orthorhombic TiNaF4 (Pbcn, no. 60) was studied in r2SCAN+U, where its separation of the two highest valence bands in the VBM spin channel equals 0.00 eV.
infinite-layer CuCaO2 was studied in r²SCAN, where its separation of the two highest valence bands in the VBM spin channel equals 0.96 eV.